First-principles data

Formula & Symmetry & Theory & Result \\
\hline
intermetallic Sc$_{6}$Ru$_{5}$Pt & Cmmm, orthorhombic & r2SCAN & states at Fermi level with spin-orbit coupling 0.54 per eV per atom; cohesive energy with spin-orbit coupling 5.71 eV/atom \\
rubidium yttrium neptunium telluride Rb$_{3}$Y$_{3}$NpTe$_{8}$ & R-3m, rhombohedral & r2SCAN+rVV10 & volume 39 Å³ per atom \\
iron cobalt germanide Fe$_{3}$Co$_{3}$Ge$_{2}$ & Pmmm, orthorhombic & r2SCAN & mean Bader charge (Fe) 0.24 e; mean Bader charge (Co) -0.19 e; mean Bader charge (Ge) -0.08 e \\
Cu2CdSiSe2S2 & C2 & r2SCAN & elastic constant (C44) 39.7 GPa; elastic constant (C55) 24.8 GPa; elastic constant (C66) 39.9 GPa; elastic constant (C15) -12.6 GPa; elastic constant (C25) -1.1 GPa; elastic constant (C35) 6.9 GPa \\
platinum copper boride Pt2CuB & No. 63 & r2SCAN & field gradient Vzz (Cu) 3.54 ×10²¹ V/m²; field gradient's asymmetry (Cu) 0.02; quadrupole coupling size (Cu) 18.8 MHz; highest NQR line (Cu) 9.42 MHz; field gradient Vzz (B) 0.16 ×10²¹ V/m²; field gradient's asymmetry (B) 0.33 \\
intermetallic Ba$_{3}$Ag$_{3}$Al$_{8}$ & Immm, orthorhombic & r2SCAN & resistivity times mean free path along worst axis 34.1 ×10⁻¹⁶ Ω m² \\
strontium platinum tin arsenide Sr$_{2}$Pt$_{4}$SnAs$_{3}$ & P-4m2, tetragonal & r2SCAN & electrons per atom (filled shells, Pt 5d) 9.0; band centre from the Fermi level (filled shells, Pt 5d) -3.52 eV; electrons per atom (filled shells, Sn 5s) 1.5; band centre from the Fermi level (filled shells, Sn 5s) -7.70 eV; electrons per atom (filled shells, Sn 5p) 2.8; band centre from the Fermi level (filled shells, Sn 5p) -3.59 eV \\
intermetallic TiNi$_{8}$ & I4/mmm, tetragonal & r2SCAN & formation energy -0.2 eV per atom \\
CaAuSe$_{2}$O$_{6}$ & C2/c, monoclinic & r2SCAN & elastic constant (C11) 55.0 GPa; elastic constant (C12) 28.8 GPa; elastic constant (C13) 30.5 GPa; elastic constant (C22) 114 GPa; elastic constant (C23) 64.1 GPa; elastic constant (C33) 98.7 GPa \\
InNbTe$_{2}$O$_{8}$ & Pca2$_{1}$, orthorhombic & r2SCAN & formation energy -1.8 eV per atom \\
TiFe3Co4 & Pmmm & r2SCAN & volume 12 Å³ per atom \\
intermetallic MnCu$_{4}$Zn$_{15}$ & P4/mmm, tetragonal & r2SCAN & plasma frequency 7.20 eV; rms Fermi velocity 10.5 ×10⁵ m/s; resistivity times mean free path 10.8 ×10⁻¹⁶ Ω m²; lowest plasma frequency 6.51 eV; highest plasma frequency 7.53 eV; resistivity times mean free path along best axis 9.84 ×10⁻¹⁶ Ω m² \\
Sr2SnSe3 & C2/c & r2SCAN+rVV10 & mean electron effective mass 0.24 electron masses \\
C$_{2}$H$_{10}$MoN$_{2}$O$_{10}$S$_{2}$ & C2/c, monoclinic & HSE06 & calculated band gap 4.4 eV \\
intermetallic Ti$_{4}$IrIn & C2/m, monoclinic & r2SCAN & resistivity times mean free path along worst axis 42.2 ×10⁻¹⁶ Ω m² \\
Sn4OSe3 & Pmn21 & r2SCAN+rVV10 & field gradient Vzz (O) -7.52 ×10²¹ V/m²; field gradient's asymmetry (O) 0.14; quadrupole coupling size (O) 4.65 MHz; highest NQR line (O) 1.39 MHz \\